Calculated properties

## tetragonal Ni6PbTi (P4/mmm), fixed TiNi6Ge cell
DFT-PBEsol results
B_0: 293 GPa

## monoclinic ordered Hf0.5Ti0.5NbO4 (P2/m)
PBEsol+SOC results
density of states N(E) averaged over approximately E_F ± 0.4 eV: 0.480 states/eV per atom
largest atomic spin magnetic moment: 0.552 μ_B
maximum absolute m_orb over all atomic sites: 0.020 μ_B

## WRh4Al3 (I4/mmm)
DFT-PBEsol results
E_f: -0.66 eV atom⁻¹

## tetragonal Al5Sr2Zn3 (P-4m2), -3% biaxial strain parallel to (110)
DFT-PBEsol results
atomic volume: 19.8 Å3/atom

## Co2LiSi (Fm-3m)
DFT-HSE06 results
computed band gap E_g: 0.00 eV

## rhombohedral KO3Ru (R-3), +4.5% biaxial strain parallel to (0001)
DFT-r2SCAN results
ε_zz (z normal to the (0001) plane): -2.569 %

## Al4GeO4 (Cmc21)
SevenNet-l3i5 (machine-learned potential) results
lowest Γ-point phonon frequency excluding acoustic modes (imaginary reported as negative): 77.41 cm⁻¹

## rhombohedral Ga5N2PSb2 (R3m), at a pressure of 10 GPa
DFT-r2SCAN results
atomic volume: 16.6 Å3/atom

## Sr2CoN2O8 (C2/m)
PBEsol+DMFT results
largest long-lived d-shell local moment in the paramagnetic state: 2.870 μ_B
largest instantaneous d-shell magnetic moment: 2.899 μ_B

## tetragonal FeZn4Zr5 (P4/mmm)
mBEEF results
density of states N(E) averaged over approximately E_F ± 0.2 eV: 0.425 states/eV per atom
spin polarization near E_F: 9.48 %
largest atomic spin magnetic moment: 1.616 μ_B

## MnNi2Al4 (R-3m)
DFT (LDA) results
density of states N(E) averaged over approximately E_F ± 0.2 eV: 0.682 states/eV per atom
spin polarization near E_F: -66.30 %
largest atomic spin magnetic moment: 1.635 μ_B

## trigonal AsCaCd2Sb (P3m1)
DFT-PBEsol results
B_0: 49 GPa